Simulation summary

Q: What does r2SCAN+rVV10 give for BaMgS2(001) in Pnma, orthorhombic (20.7 Å thick film)?
A: The electron affinity is 3.39 eV.